PBEsol gives a neutral Si monovacancy (site 7 of 7) in monoclinic SnGe$_2$Si$_7$ [Cm, monoclinic] (30-atom supercell) (remark: doubtful) a total spin magnetic moment of the cell of 0.220 μB and a maximum site-projected spin moment of 0.012 μB.
PBE predicts that the (110) tetragonal InLiO surface [P4/mmm, tetragonal] (8.3 Å thick) has a vacuum work function of 3.95 eV.
r2SCAN predicts that a neutral Li interstitial in bcc lithium (vs. pure elements, 32 atoms/cell) has a ΔE$_f$ of 0.61 eV.
r2SCAN gives Sc substituting for Sr in Sr2ZnN2 [I4/mmm] (1 in 10) a lattice constant a of 3.795 Å, a lattice constant c of 12.68 Å, an average of the 5 shortest interatomic distances from the doping site of 2.379 Å and a volume change per atom of -4.275 %.
r2SCAN predicts that the (001) orthorhombic PdSn$_4$ surface [Ccce, orthorhombic] (13.1 Å thick) has a vacuum work function of 4.37 eV.
LDA predicts that tetragonal RbNiFeAs$_2$ [I$\bar{4}$m2, tetragonal] has a DOS within ~0.2 eV of E$_F$ of 0.529 states/eV per atom.
r2SCAN predicts that the (100) surface of RbAuS [Cmcm] (16.5 Å film) has a calculated minimum direct energy gap of 2.271 eV.
PBE predicts that Sn substituting for Ga (next to 1 As and 3 P) in Ga3PAsSb [P3m1] (1 in 12) (remark: doubtful) has a substitution energy E$_{sub}$ of 0.92 eV.